DFT results

Calculations on BaSrPt [P3m1] with SevenNet-0 (machine-learned potential) yield a V/N of 47 Å³/atom.

Calculations on the (0001) surface of Mg-Ga compound MgGa2 [P6_3/mmc] (thickness t = 10.2 Å) with optB86b-vdW yield a workfunction of 4.5 eV.

With DFT (r2SCAN), we obtain for the (110) surface of Zr-Nb-Pd compound Zr3NbPd2 [P4/mmm] (thickness t = 9.5 Å) a computed bandgap of 0.0 eV.

With hybrid DFT (HSE06), we obtain for ordered Mg0.5Cd0.5O (010) [Pmmn] (thickness t = 9.0 Å) a conduction band minimum below the vacuum level of 3.0 eV.